First-principles data

CrCu<sub>6</sub>Mn in P4/mmm, no. 123
functional: PBEsol
remark: not the ground state
E<sub>form</sub>: 0.2 eV/atom

O<sub>9</sub>P<sub>2</sub>Pt<sub>4</sub> in Pnma, no. 62
functional: r2SCAN
E<sub>form</sub>: -1.1 eV/atom

AsCoNi in F-43m, no. 216
functional: MS-B86bl
E<sub>form</sub>: -0.2 eV/atom

ZrTe in P63mc
functional: WC
remark: doubtful: it includes the strain energy of another functional's geometry
E<sub>form</sub>: -0.4 eV/atom

Ge<sub>2</sub>NiSeTe<sub>2</sub> in I4/mmm, no. 139
functional: SOGGA11
remark: not the ground state; doubtful: it includes the strain energy of another functional's geometry
E<sub>form</sub>: -0.1 eV/atom

AgScSe<sub>4</sub>Ti in Imma, no. 74
functional: HSE06
remark: doubtful: it includes the strain energy of another functional's geometry
E<sub>form</sub>: -1.3 eV/atom

Ag<sub>2</sub>F<sub>6</sub>Re in P-3m1, no. 164
functional: SevenNet-0+D3(BJ) (machine-learned potential)
remark: doubtful: it relaxed to a cell whose proportions differ from the given one's by over 8%
E<sub>form</sub>: -1.5 eV/atom

BaVI4 in P2/m
functional: r²SCAN+rVV10
remark: doubtful: it includes the strain energy of another functional's geometry
E<sub>form</sub>: -1.6 eV/atom